DFT results

HSE06+BSE predicts that TiGeO$_4$ in I-4, #82 (+1.5% biaxial strain in the (001) plane) has a binding energy of the lowest Q = 0 exciton of 2.204 eV, an energy of the first bright exciton of 4.330 eV and a n(589 nm) with excitonic effects of 1.729. GW (G₀W₀@r2SCAN) predicts that GeH$_3$BCl$_5$PSi in P2$_1$/m, #11 (at 1 GPa) has a calculated minimum direct energy gap of 5.085 eV. GW (G₀W₀@PBEsol) gives Mo$_2$V in P-3m1, #164 a calculated energy band gap of 0.00 eV. r2SCAN+rVV10 predicts that Nb3MoN3 in Immm has an electronic density of states near the Fermi level (within about 0.2 eV) of 0.326 states/eV per atom. DFT (r2SCAN) gives Nb6AlPb in Pm-3 an electronic density of states near the Fermi level (within about 0.2 eV) of 1.342 states/eV per atom. DFT (PBEsol) gives full-Heusler Co$_2$FeGe a volume of 11.3 Å³/atom. HSE06+BSE gives Sr2HfPtO6 in Fm-3m (at 10 GPa) a median optical transition energy of 7.648 eV. EV93 gives Fe$_5$Pt in C2/m, #12 (spins ferromagnetic) a net magnetic moment μ of 2.31 Bohr magnetons per atom. optB88-vdW predicts that CdSr$_2$BaTe$_4$ in P2/m, #10 has an electron band mass of 0.12 m₀. DFT (r2SCAN) predicts that Zn$_2$Mg$_4$Ba$_3$Sb$_6$ in P31m, #157 (-2.4% uniaxial strain along [11-20], other dimensions held) has a directional harmonic mean hole mass ⟨1/m$_h$*⟩⁻¹ of 0.219 m₀, an energy relative to the unstrained structure of 4.756 meV/atom and a uniaxial stress σ (positive in tension) of -2.014 GPa. MACE-MPA-0 (machine-learned potential) gives NiIr$_5$ in Amm2, #38 (at 2 GPa) a volume of 13.9 Å³/atom. DFT (PBEsol) predicts that Hg$_4$Pd$_3$ in Immm, #71 has a volume of 17.8 Å³/atom.